Simulation summary

Cs2SrOsO6 (Fm-3m, cubic); r2SCAN+D3(BJ); mean atomic volume 16.7 Å^3/atom
KCaI3 (Cmcm, orthorhombic); PET-OMat-S+D3(BJ) (machine-learned potential); mean atomic volume 39.0 Å^3/atom
La2YLuO6 (P-6m2, hexagonal); DFT-HSE06; mean atomic volume 20.2 Å^3/atom
Mo3Cr (Immm, orthorhombic), +2% isotropic strain within the (001) plane; SevenNet-0 (machine-learned potential) (remark: doubtful: it relaxed to a cell whose proportions differ from the given one's by over 8%); mean atomic volume 15.1 Å^3/atom